Compound	Case	Method	Remark	Nuclear quadrupole coupling constant C_Q of ¹⁷O [MHz]
amorphous InGaZnO4 (cooled at 3 K/ps)	O atom (bonded to 1 Ga and 2 Zn; 3.70 Å from the defect) at an O vacancy holding one H (charge -1; as H on metal; the missing O was bonded to 1 In and 2 Ga; nearest metals Ga at 1.6 Å, In at 1.6 Å, Ga at 2.2 Å, In at 3.1 Å and Ga at 3.6 Å)	HSE06 on r²SCAN geometries	such values missed their lab check; a learned potential made the glass; metals trap two of the electrons, and in HSE06 such forms are almost never as stable as charge +1	5.15